Computed values

[PET-OMat-S (machine-learned potential)] CsGaS₂-mC16: E_f = -1.1 eV atom⁻¹
[PBE+D3] Al₂PAs (R3m, no. 160), (11-20) surface plane, 5.9 Å film: calculated lowest direct bandgap = 0.284 eV
[r²SCAN] CoNiSi4 (I41/amd), (110) surface, 5.7 Å film: density of states within about 0.2 eV of the Fermi energy = 0.543 states/eV per atom
[GGA-PBEsol] Ba-I: a-axis length = 4.878 angstrom [observed: a = 5.03 Å (bcc)]
[GGA-PBEsol] monoclinic WO₃ (P2₁/c, no. 14), neutral O vacancy (site 3 of 6), 32-atom cell: avg. 1NN radial relaxation around the defect (+ outward, − inward) = 0.034 angstrom, maximum host-atom displacement Δr_max = 0.336 angstrom
[SevenNet-0 (machine-learned potential)] AlTaO₄ (C2/m, no. 12), Cl atom occupying an O lattice site (site 1 of 4), 1 in 24: energy of substitution = 4.4 eV
[GGA-PBE] Nb2WCrN2 (P4mm), neutral Nb vacancy (site 2 of 2), 24-atom cell: avg. 1NN radial relaxation around the defect (+ outward, − inward) = 0.052 angstrom, maximum host-atom displacement Δr_max = 0.083 angstrom
[PET-OMAD-S (machine-learned potential)] HfPt₂Se₂S₃Te (Cm, no. 8) (remark: doubtful: it includes the strain energy of another functional's geometry): ΔE_mix vs. Cm HfPt₂Se₅Te and Cm HfPt₂S₅Te = -7.623 meV per atom
[GGA-PBEsol] AlInGa₂O₆ (R3, no. 146): density = 6.231 g/cm3, nearest-neighbor distance averaged over all atoms = 1.931 angstrom, a-axis length = 5.065 angstrom, length of lattice vector c = 13.57 angstrom, mean In–neighbor distance (6 nearest neighbors) = 2.175 angstrom, mean Al–neighbor distance (6 nearest neighbors) = 1.932 angstrom
[MACE-MPA-0 (machine-learned potential)] Tl9SbAs2S9 (P3m1): E_f = -0.3 eV atom⁻¹
[RPBE] WMo₂Si₆ (C222, no. 21) (remark: doubtful: it includes the strain energy of another functional's geometry): E_f = -0.4 eV atom⁻¹
[rev-vdW-DF2] GeSb₂Te₄ (R3m, no. 160), isolated sheet, 1 layer (remark: doubtful): cleavage energy = 0.4 J/m^2